DFT results

## orthorhombic CrNbTa2W6 (#38)
MACE-MPA-0 (machine-learned potential) results
remark: without LO-TO splitting
highest zone-center phonon frequency: 254 cm⁻¹

## cubic BiPb3Pu4 (#221)
PET-OMat-S (machine-learned potential) results
remark: not the ground state; without LO-TO splitting
highest zone-center phonon frequency: 105 cm⁻¹

## orthorhombic CaCo2O3 (#65)
GGA-PBEsol results
remark: without LO-TO splitting
highest zone-center phonon frequency: 677 cm⁻¹

## hexagonal Cd3NiPdPtZr3 (#189)
MACE-MPA-0 (machine-learned potential) results
remark: without LO-TO splitting
highest zone-center phonon frequency: 204 cm⁻¹